Calculated properties

CsNaTlBi [R3m] / r2SCAN+D4 / reciprocal of the direction-averaged inverse hole effective mass 0.474 m0